First-principles data

DFT-r2SCAN gives the Al_Ru–Ti_Ru defect pair in Ru (P63/mmc) (96-atom host supercell) (remark: this method missed its lab check on indium's pairs in Cu and Ag) a binding energy (most stable structure identified, positive for attraction and negative for repulsion) of 0.043 eV.
PBEsol on rescaled r2SCAN geometries gives interstitial H paired with W substituting for Mo in Mo (Im-3m) (108-site supercell, pair separation 2.88 Å, 2 common host neighbors, H coordinated by 4 Mo) (remark: not checked against measurements) a pair binding energy (positive when binding is favorable) of -0.013 eV.
RPBE on rescaled r2SCAN geometries predicts that interstitial H paired with Mn substituting for Al in Al (Fm-3m) (108-site supercell, pair separation 3.35 Å, 2 common host neighbors, H coordinated by 4 Al) (remark: not checked against measurements) has a pair binding energy (positive when binding is favorable) of 0.034 eV.
RPBE-D3(0) on r2SCAN+rVV10 geometries predicts that one O atom on free-standing graphene with a trivacancy (remark: barely checked against measurements) has an adsorption energy E_ads at the most favourable site (referenced to the free atom, positive means bound) of 6.79 eV, a deepest-site energy referenced to half the gas-phase O2 energy, negative if favorable of -3.91 eV and a change in adsorption energy from the pristine sheet to the deepest site, negative if more strongly bound of -4.97 eV.
RPBE on rescaled r2SCAN geometries predicts that the Ag_Cu–S_Cu defect pair in Cu (Fm-3m) (108-site cell, d = 2.79 Å (sites 2.53 Å apart), no host neighbours in common) (remark: the same calculation in r2SCAN missed its lab check on indium's pairs in Cu and Ag) has a pair binding energy (positive when binding is favorable) of 0.050 eV.